{"formula": "titania(B)", "sg": "C2/m, no. 12", "xc": "DFT-HSE06", "calculated smallest direct gap [eV]": 4.549, "observed": "TiO2 (anatase, I41/amd): smallest direct gap = 3.5 eV"}
{"formula": "K2PbGeBr6", "sg": "R3", "case": "at 3 GPa", "xc": "MS-B86bl", "calculated smallest direct gap [eV]": 1.661}